Compound & Case & Theory & Remark & Activation barrier from the separately adsorbed reactants [eV] \\
\hline
Ir(CH$_2$CHCH$_2$)(CO)$_3$* + O* → Ir(CH$_2$CHCH)(CO)$_3$* + OH* over Ir(211) at an O precoverage of 7.7 per nm² & cell cross-section 1.82 nm^2 & RPBE//rev-vdW-DF2 & an adsorbed state may be short-lived; it may split as it lands; only an estimate, as no saddle converged & 1.30 \\
RuOF$_4$* + Si* → RuOF$_3$* + SiF* over Ru(0001) at an Si precoverage of 11.8 per nm² & cell cross-section 1.02 nm^2 & RPBE//rev-vdW-DF2 & the surface itself rearranges; an adsorbed state may be short-lived; it may split as it lands; the layer has a lower arrangement that the search missed; the barrier may be too high, as the path starts above the reactants' lowest state; the layer rearranges into a higher form than its reference, and a lower one may exist; only an estimate, as no saddle converged & 1.85 \\
cyclo[CCCH$_2$CHCCHCHCH](ads) + O(ads) → cyclo[CCCHCHCCHCHCH](ads) + OH(ads) on Rh(100) & - & RPBE//rev-vdW-DF2 & - & 1.19 \\